Calculated properties

Calculations on a two-dimensional crystal of SnSb2Te4 (+3% in-plane uniaxial strain perpendicular to the shortest lattice vector) with LDA yield a valence band maximum below the vacuum level of 5.12 eV.
With PBEsol, we obtain for a two-dimensional crystal of CdBrI (remark: doubtful) a valence band maximum below the vacuum level of 6.44 eV.
Calculations on a two-dimensional crystal of LiCuBr2 with PBE yield a valence band maximum below the vacuum level of 5.48 eV.
Calculations on a two-dimensional crystal of zinc telluride with r2SCAN+rVV10 yield a valence band maximum below the vacuum level of 5.32 eV.
Calculations on a two-dimensional crystal of bismuth triiodide with HSE06 yield a valence band maximum below the vacuum level of 7.21 eV.
Calculations on a two-dimensional crystal of LiBiBr4 (-0.5% in-plane biaxial strain) with LDA yield a valence band maximum below the vacuum level of 7.41 eV.
With PBE, we obtain for a two-dimensional crystal of scandium(III) telluride (+2% uniaxial strain along the shortest lattice vector) a valence band maximum below the vacuum level of 5.32 eV.
With PBE, we obtain for a two-dimensional crystal of germanium diiodide a valence band maximum below the vacuum level of 5.97 eV.
Calculations on a two-dimensional crystal of Hf2SSe3 with HSEsol yield a valence band maximum below the vacuum level of 6.28 eV.
With PBEsol, we obtain for a two-dimensional crystal of Ta2NiO5 a valence band maximum below the vacuum level of 6.15 eV.
With PBE, we obtain for a two-dimensional crystal of ZrSnS4 (in the unit cell of ZrSnSe4) a valence band maximum below the vacuum level of 6.71 eV.
Calculations on a two-dimensional crystal of WMo2S4TeSe (+1.5% in-plane biaxial strain) with PBE0@PBE (remark: doubtful) yield a valence band maximum below the vacuum level of 5.84 eV.
With PBE, we obtain for a two-dimensional crystal of germanium selenide (+0.8% in-plane biaxial strain) a valence band maximum below the vacuum level of 4.61 eV.
With PBEsol, we obtain for a two-dimensional crystal of tin monoselenide (-2% in-plane biaxial strain) (remark: doubtful: the k-points may have missed a band edge, or a crossing of bands) a valence band maximum below the vacuum level of 3.98 eV.
With revPBE, we obtain for a two-dimensional crystal of Hf2Ti2S4TeSe3 (ε = +1.5% along the shortest lattice translation, zero transverse strain) (remark: doubtful) a valence band maximum below the vacuum level of 5.39 eV.
With LDA, we obtain for a two-dimensional crystal of nickel(II) bromide a valence band maximum below the vacuum level of 5.80 eV.
With rVV10, we obtain for a sheet of GeSb2STe3 (+1.6% uniaxial strain along a shortest lattice vector) (remark: doubtful) a valence band maximum below the vacuum level of 4.57 eV.
Calculations on a two-dimensional crystal of germanium monosulfide with HSE06@PBE yield a valence band maximum below the vacuum level of 4.81 eV.
With PBE+SOC, we obtain for a two-dimensional crystal of silicon disulfide a valence band maximum below the vacuum level of 5.51 eV.
With PW91, we obtain for a sheet of Nb2MoS4Se2 (remark: doubtful) a valence band maximum below the vacuum level of 5.89 eV.
With TPSS, we obtain for a two-dimensional crystal of TiSn2S6 (+0.75% in-plane biaxial strain) a valence band maximum below the vacuum level of 6.59 eV.
Calculations on a sheet of Mo2SeTe3 (+0.5% uniaxial strain in its plane, at right angles to a shortest lattice vector) with optB88-vdW (remark: doubtful) yield a valence band maximum below the vacuum level of 5.06 eV.
Calculations on a sheet of Pb2SSe (-1% uniaxial strain in its plane, at right angles to a shortest lattice vector) with r²SCAN (remark: doubtful) yield a valence band maximum below the vacuum level of 4.55 eV.
With PBE, we obtain for a two-dimensional crystal of W2S3Se (+1.5% in-plane biaxial strain) (remark: doubtful) a valence band maximum below the vacuum level of 5.31 eV.